DFT results

amorphous InGaZnO_x (In/Ga/Zn molar ratio 5/1/3), Zn atom (bonded to 4 O; 3.91 Å from the defect) at interstitial H (charge -1; as H on metal; nearest metals In at 1.8 Å, In at 2.3 Å, In at 2.4 Å, Zn at 2.7 Å and In at 3.4 Å) by HSE06 on r2SCAN geometries (remark: such values missed their lab check; a learned potential made the glass; usually not the lowest form at this charge; includes a lasting rearrangement of the glass) -> C_Q (e²qQ/h) of ⁶⁷Zn 24.0 MHz
amorphous InGaZnO_x (In/Ga/Zn molar ratio 4/2/3), Zn atom (bonded to 4 O; 2.55 Å from the defect) at an O vacancy holding one H (charge -1; as H on metal; the missing O was bonded to 1 In, 1 Ga and 2 Zn; nearest metals In at 1.4 Å, In at 2.1 Å, In at 2.1 Å, Zn at 3.0 Å and Ga at 3.4 Å) by DFT-r2SCAN (remark: such values missed their lab check; a learned potential made the glass; metals trap two of the electrons, and in HSE06 such forms are almost never as stable as charge +1) -> C_Q (e²qQ/h) of ⁶⁷Zn 45.7 MHz, η (EFG) 0.36
amorphous InGaZnO4 of low density (5.24 g/cm³), Zn atom (bonded to 4 O at 1.94 to 2.08 Å), defect-free, quenched sample 8 by LAK on r2SCAN geometries (remark: such values missed their lab check; a learned potential made the glass) -> C_Q (e²qQ/h) of ⁶⁷Zn 21.2 MHz
amorphous In-Zn-O with In:Zn = 1:3, Zn atom (neighbours O at 1.97, 1.98 and 2.01 Å; H at 1.67 Å; nearest metal Zn at 2.69 Å; 1.67 Å from the defect) at interstitial H (charge -1; as H on metal; nearest metals Zn at 1.7 Å, Zn at 1.7 Å, Zn at 2.6 Å, Zn at 2.6 Å and Zn at 2.7 Å) by LAK on r2SCAN geometries (remark: such values missed their lab check; a learned potential made the glass; usually not the lowest form at this charge) -> C_Q (e²qQ/h) of ⁶⁷Zn 11.9 MHz, η (EFG) 0.34